Simulation summary

r2SCAN+rVV10 gives wurtzite Ge0.5Si0.5 (P6_3mc, No. 186) a modulus of rigidity of 64 GPa and a Young's modulus E of 153 GPa.
r2SCAN, for the best-conducting or the mean polarisation predicts that SrZn5 (P6/mmm) (remark: above a zero of ε1 at 1.42 eV that is too damped to count) has an energy ħω_pl of the lowest plasma resonance (highest-conductivity or mean polarisation) of 11.57 eV.
HSE06+D3 gives ordered WSe1.5S0.5 (P-6m2, No. 187) a calculated minimum direct band gap of 1.24 eV, a ρ_calc of 9.60 g/cm3 and an energy relative to the most stable decomposition products of 9 meV atom⁻¹.
r2SCAN predicts that titanium orthosilicate (TiSiO4) (Cmc2_1, No. 36) has a r2SCAN-calculated ε_inf of 4.10.
r2SCAN predicts that SrLaCeN3 (P3m1, No. 156) has an E_form of -1.43 eV/atom.
r2SCAN predicts that CuSc6N4 (I4/mmm, No. 139) has a ρ_calc of 4.37 g/cm3, an energy relative to the most stable decomposition products of 37 meV atom⁻¹, a cohesion energy of 5.91 eV/atom and a DOS at EF of 0.25 per eV per atom.
r2SCAN predicts that Hf2ZrN4 (Cmcm) has a volume per atom of 12.0 Å³/atom.
r2SCAN+U predicts that Ti16O31 (Cm) has a calculated energy band gap of 0.27 eV.